DFT results

1. SiO2/4H-SiC structure with polar interfaces, Si atom (bonded to 2 O at 1.59 to 1.92 Å and 2 C at 1.86 to 1.87 Å; 1.9 Å from the defect's centre; 0.6 Å into the 4H-SiC from the interface at the Si face (0001) of 4H-SiC) at a C vacancy (charge +2; 1.3 Å into the 4H-SiC from the interface at the Si face (0001) of 4H-SiC) in a stack: r²SCAN ΔSCF on HSE06 geometries (remark: atoms' shifts narrowly missed their lab check; one small model of the interface; atoms move off their sites; the frozen core made Si's shifts 12% too large in test molecules) core-level Si 2p binding-energy shift (relative to the mean line inside the 4H-SiC without the defect) 2.66 eV
2. tetragonal TiSrO3, Ag substituting for Ti, total spin moment of 2 μB in the -1 charge state and 1 μB in the -2 charge state: HSE06 (remark: depends on the cell's size; may include a distortion of the host itself; such energies were too low in their lab check) vertical emission energy if radiative (electron capture at charge -1) 0.79 eV, vertical photoionization energy (electron release from charge -2) 2.83 eV, vertical emission energy if radiative (hole capture at charge -2) 0.52 eV, vertical photoionization energy (hole release from charge -1) 2.56 eV
3. rhodium interstitial in amorphous ZrO2, ground-state site in each structural model, averaged over models: DD-PBE0 on r²SCAN geometries (remark: not checked against measurements; a learned potential made the glass) transition level above valence band (+3/+2) 2.69 eV, transition level above valence band (+2/+1) 3.02 eV, transition level above valence band (+1/0) 3.84 eV, transition level above valence band (0/-1) 3.96 eV
4. amorphous Ga2O3, O atom (bonded to 3 Ga; 3.03 Å from the defect) at interstitial H (charge -1; as a hydroxyl; nearest metals Ga at 2.4 Å, Ga at 2.4 Å, Ga at 2.9 Å, Ga at 3.3 Å and Ga at 3.4 Å): r²SCAN (remark: not checked against measurements; a learned potential made the glass; metals trap two of the electrons; includes a lasting rearrangement of the glass; without the cell's charged background, about 0.2 eV higher per unit of positive charge; with the core hole its sign may differ) initial-state O 1s binding-energy shift (relative to its element's mean in the defect-free film) 1.02 eV, initial-state O 1s binding-energy shift (relative to the same atom without the defect) 0.56 eV
5. Mo solute at the fcc Rh Σ3 (111)[1-10] STGB (coherent twin), solute coverage 1.33 atoms/nm²: GGA-PBEsol (remark: the same calculation in r2SCAN missed its lab check) segregation energy from its most stable site in bulk Rh (negative if bound) (most stable site) -0.06 eV
6. added sulfur atom in amorphous Ta4N5, in one cell, at the most stable site, with nearby atoms Ta 2.45, Ta 2.47, Ta 2.53, Ta 2.54, Ta 2.62, N 2.77 Å away, without zero-point energy: r²SCAN (remark: not checked against measurements; a most stable site has a host atom moved to another place, and a lower one may have been missed; a learned potential made the glass) solution energy at the most stable site (per atom, from triplet S2 gas) -2.32 eV
7. S at the coincidence interface of Ir(111) with N-terminated WC-type TaN(0001), one solute atom per 1.02 nm², matched at 16:13 surface cells, rotated by 13.9°, TaN strained by 2.7% and 2.7%: GGA-PBEsol (remark: the same calculation in r2SCAN missed its lab check; an idealized interface, with no sites tried inside the TaN; the fracture surfaces are metastable) Rice-Wang change in the work of separation per solute atom (negative if embrittling) (solute on the TaN fracture surface) -1.10 eV
8. AlOs [#221], freestanding 1.05 nm (100) film, 7 atomic planes, top and bottom surfaces terminated by aluminum: PBEsol on rescaled r²SCAN geometries density of states at the Fermi level 0.571 states/(eV atom)
9. Cl-covered RuAl(110) (4.0 Cl/nm² on the terrace), etch step *RuCl3 + *Cl → RuCl4(g) (the Ru is an adatom, and takes Cl from the terrace), periodic surface cell, 1.00 nm² in area: r²SCAN+rVV10 (remark: not checked against measurements; a structure isn't fully relaxed; r2SCAN+rVV10's magnetism here may be an artefact; the open-shell product is less sure) reaction energy (to the separated products) 5.63 eV, desorption energy of the gaseous product 6.13 eV
10. Sn-doped wurtzite Zn0.67Mg0.33O with Sn on 4.17% of cation sites and charge-compensating vacancies on 4.17% of cation sites, 0 GPa, one Zn28Mg16Sn2O48 quasirandom supercell, spatially uniform +P to −P switching through P6_3/mmc: r²SCAN+rVV10 (remark: not checked against measurements) switching barrier 16.3 meV per formula unit, energy of the reversed state relative to the start, with the dopants left in place -2.0 meV per formula unit, spontaneous polarization (half the charge switched along c) 67.4 μC/cm²
11. surface dissociation step Hf(NH2)Br3* + * → Hf(NH2)Br2* + Br* on Hf/N-terminated HfN(100): r²SCAN+rVV10//rev-vdW-DF2 (remark: the same calculation in rev-vdW-DF2 missed its lab check) activation barrier from the adsorbed reactant 0.87 eV
12. the gas-phase protolysis Pt(NH2)Cl(CO)2 + NH3 → Pt(NH2)2(CO)2 + HCl: ωB97X-D3(BJ) Pt-N distance (new bond in the first product) 2.00 Å, Pt-N Mayer bond order (new bond in the first product) 0.88, Hirshfeld charge on the Pt in the first product 0.35 e, H-Cl distance (new bond in the second product) 1.28 Å, H-Cl Mayer bond order (new bond in the second product) 0.99
13. organosilicate glass (SiCOH) with one methyl group to each Si (modelled as Si22C22O33H66), reaction Si-CH3 + H2S → Si-SH + CH4 of one molecule with one Si-CH3 bond, at one 1.85 Å bond picked for a low transition state, with the attacked Si bonded to 2 O and 2 C, and the leaving C to 3 H and 1 Si at angles of 111°, 111° and 113° to the bond: PBE0-D3(BJ) on r²SCAN+rVV10 geometries (remark: the glass is a bond-switching model) calculated gap of the cell at Γ (before the molecule comes) 7.66 eV, calculated gap of the cell at Γ (with the molecule beside it, before it reacts) 7.08 eV, calculated gap of the cell at Γ (at the transition state) 5.89 eV, calculated gap of the cell at Γ (in the product) 6.92 eV
14. the reaction HCOOH* → HCO* + OH* on Ru(0001) precovered with 1.3 (Cp) per nm², 1.59 nm² cell: optB88-vdW//rev-vdW-DF2 (remark: the same calculation in rev-vdW-DF2 missed its lab check on clean surfaces' barriers; any barrier to entering the layer is left out) energy of the transition state relative to the gas-phase reactant -0.67 eV
15. amorphous In-Ga oxide (In:Ga = 3:1), O atom (of a hydroxyl; neighbours In at 2.19 Å (which has 5 O), In at 2.21 Å (6 O); H at 0.972 Å; 0.97 Å from the defect) at interstitial H (charge +1; as a hydroxyl; nearest metals In at 2.4 Å, In at 2.6 Å, Ga at 2.8 Å, In at 2.8 Å and In at 3.0 Å): r²SCAN (remark: such values missed their lab check; a learned potential made the glass; includes a lasting rearrangement of the glass) quadrupole coupling C_Q of ¹⁷O -5.49 MHz, field-gradient asymmetry η 0.59
16. Ge-N bond breaking by aqueous HF etchant on surface-oxidized Ge nitride (surface cluster model GeF3-NH2), 3 added explicit waters, c(etchant) = 1 mol/L, along the associative path: r²SCAN-D4/SMD//B3LYP-D4 (remark: this method missed its lab check) Gibbs energy of the fourth transition state relative to the separated reactants (Ge-N breaks and 3 H transfers, 25 °C) -22.1 kJ/mol, Gibbs energy of the product complex relative to the separated reactants (25 °C) -107.2 kJ/mol